DFT results

r2SCAN+SOC gives Ac1 La4 N5 [Immm, orthorhombic] a r2SCAN-calculated gap including spin-orbit effects of 0.00 eV.
r2SCAN predicts that Na2LiSc3Se6 [C2/m] has a mh* along b of 0.41 m0, a hole effective mass along [100] of 0.42 m0 and an effective hole mass along the ab-plane normal of 4.1 m0.
r2SCAN gives Ge2 Ir1 Pt1 [Pmc2₁, orthorhombic] a bulk elastic modulus of 178 GPa.
r2SCAN predicts that Au2 Y1 Zn4 [Cmmm, orthorhombic] has a DOS at the Fermi level (SOC included) of 0.36 per eV per atom.
r2SCAN gives Cr2CoIr5 [Amm2] a plasma frequency ωp of 5.06 eV, a r.m.s. Fermi speed of 4.18 ×10⁵ m/s, a figure of merit ρ0λ of 8.89 ×10⁻¹⁶ Ω m², a smallest principal plasma frequency of 4.85 eV, a ħω_p (max) of 5.24 eV and a product of bulk resistivity and mean free path (ρ0λ) along the optimal axis of 7.57 ×10⁻¹⁶ Ω m².
r2SCAN+rVV10 gives Ag1 Ba1 Se4 Ta1 [P2₁/m, monoclinic] an average Ag Bader charge of 0.33 e, an average Ba Bader charge of 1.50 e, an average Ta Bader charge of 1.80 e and an average Se Bader charge of -0.91 e.
r2SCAN predicts that Al1 Au6 In1 Sr2 [C2/m, monoclinic] has an Im ε_inter at ħω = 3 eV of 5.1 and an Im ε_inter at ħω = 5 eV of 4.4.
HSE06 predicts that Ti3Co2Pd2As4 [Pm] has a calculated band gap Eg of 0.00 eV.
r2SCAN+SOC predicts that Li3 Nb1 S4 [I4̄3m, cubic] has a valence-band spin-splitting energy of 3 meV and a conduction-electron spin splitting of 0.00 meV.
r2SCAN gives C2 N1 Te3 Y6 [C2/m, monoclinic] a resistivity–mean free path product along the worst axis of 71.7 ×10⁻¹⁶ Ω m².
r2SCAN+U predicts that K4 O12 Ta3 U1 [Im3̄m, cubic] has a magnitude of ms(U) with SOC of 0.82 μ_B.
r2SCAN gives Mg1 Ru5 Y6 [Immm, orthorhombic] a reflectivity (450 nm) of 39 %, a reflectivity (550 nm) of 46 %, a reflectivity (633 nm) of 54 % and a reflectivity (650 nm) of 55 %.
r2SCAN predicts that Sr2Rh3PtGa4 [P-4m2] has a mean Bader atomic volume of strontium of 17.6 Å³, a mean Bader atomic volume of rhodium of 22.9 Å³, a mean Bader atomic volume of platinum of 23.8 Å³ and a mean Bader atomic volume of gallium of 15.7 Å³.
r2SCAN predicts that Pt3 Rh3 V2 [Pm, monoclinic] has a magnitude of ms(V) with SOC of 0.51 μ_B, a magnitude of ms(Rh) with SOC of 0.29 μ_B and a spin contribution to the total magnetic moment with SOC of 0.08 μB per formula unit.
r2SCAN+rVV10 predicts that Br3 La6 Pd1 Ru2 [C2/m, monoclinic] has an Im ε_inter at ħω = 3 eV of 12 and an Im ε_inter at ħω = 5 eV of 6.1.
r2SCAN gives Al1 Co1 Fe1 Ge1 [F4̄3m, cubic] a bulk elastic modulus of 171 GPa.
r2SCAN+rVV10 gives C₁₀H₁₄O₂ [P2₁/c, monoclinic] an E(VB) − E(VB−1) of 0.00 eV.
r2SCAN predicts that Au3 Cu2 Pt1 [C2/m, monoclinic] has a formation energy per atom of -0.05 eV per atom.
HSE06 gives Ge2 Mg3 Ru3 Si1 [P6̄2m, hexagonal] a calculated band gap Eg of 0.00 eV.
r2SCAN gives Al1 Sn1 Zn11 [C2/m, monoclinic] a cell volume per atom of 15.8 Å^3/atom.
r2SCAN shifted to the HSE06 gap predicts that C1 K2 N4 O5 [P2₁/c, monoclinic] has a long-wavelength index of refraction of 1.69, a high-frequency dielectric constant of 2.85, a 589 nm refractive index of 1.73, an optical birefringence (λ → ∞) of 0.318, a birefringence (λ = 589 nm) of 0.369 and a νd of 21.
r2SCAN gives Cd1 Ce1 Sn2 [P4/mmm, tetragonal] a real relative permittivity (n² − k²) at 633 nm of -9.9 and an imaginary dielectric function ε2(633 nm) of 21.
r2SCAN+rVV10 gives As1 Cs1 Cu1 [C2/m, monoclinic] a stiffness matrix element C11 of 37.7 GPa, a stiffness matrix element C12 of 6.9 GPa, a stiffness matrix element C13 of 17.6 GPa, a stiffness matrix element C22 of 100 GPa, a stiffness matrix element C23 of 7.0 GPa and a stiffness matrix element C33 of 36.5 GPa.
r2SCAN gives B2 P1 Rh5 Sc2 [P4/mbm, tetragonal] a P 3p electron count per atom (filled states) of 3.5 and an EF-referenced center of mass of the occupied P 3p partial DOS of -5.19 eV.
r2SCAN gives BaNiRhCu [R3m] a real relative permittivity (n² − k²) at 633 nm of -1.2 and an imaginary dielectric function ε2(633 nm) of 18.
r2SCAN+U predicts that O12 Tl2 U3 W1 [P1̄, triclinic] has a mean Bader atomic volume of thallium of 36.8 Å³, a mean Bader atomic volume of uranium of 15.3 Å³, a mean Bader atomic volume of tungsten of 8.5 Å³ and a mean Bader atomic volume of oxygen of 16.3 Å³.
r2SCAN gives Na2LiCdCl5 [Cmc21] a mh* along b of 1.1 m0, a hole effective mass along [100] of 3.2 m0 and a hole eff. mass (c direction) of 4.1 m0.
r2SCAN gives La1 Ru2 Y2 [P4/mbm, tetragonal] an electric field gradient Vzz at Ru of -5.02 ×10²¹ V/m², an EFG asymmetry parameter η at the Ru site of 0.47, a magnitude of the Ru quadrupole coupling constant of 55.8 MHz and a highest Ru NQR frequency of 16.1 MHz.
r2SCAN predicts that Mg1 O8 S2 Sr1 [R3̄, rhombohedral] has an E(VB) − E(VB−1) of 0.00 eV.
r2SCAN gives Cu1 La1 Sn3 [Cmmm, orthorhombic] a DOS at the Fermi level (SOC included) of 0.34 per eV per atom.
r2SCAN+rVV10 predicts that Au1 I5 K6 [C2/m, monoclinic] has a calculated band gap Eg of 4.25 eV.
r2SCAN+rVV10 gives Ag1 Te2 [Pa3̄, cubic] a reflectivity (450 nm) of 35 %, a reflectivity (550 nm) of 44 %, a reflectivity (633 nm) of 38 % and a reflectivity (650 nm) of 37 %.